Calculated properties

formula; space group; functional; states at the Fermi level [per eV per atom]
Bi4Pd2Ba3; C2/m, #12; r²SCAN+rVV10; 0.44
Al9AgSc2; P4/mmm, #123; r2SCAN; 0.33